bare Si0.5Ge0.5(100), with buckled dimers (p(2×2)), recoil ejection of Ge from the surface, kick along the outward normal to the Ge atom, which has 3 Ge-Si bonds to the surface and lies 0.05 Å below the highest atom, 1.22 nm² cell at 0 K, one trajectory after a recoil of 8.459 eV by r2SCAN molecular dynamics -> rise of the Ge (at 10.69 fs) 0.50 Å, rise of the Ge (at 23.09 fs) 1.04 Å, rise of the Ge (at 37.33 fs) 1.57 Å, rise of the Ge (at 51.22 fs) 2.01 Å, rise of the Ge (at 70.45 fs) 2.53 Å, rise of the Ge (at 92.23 fs) 3.04 Å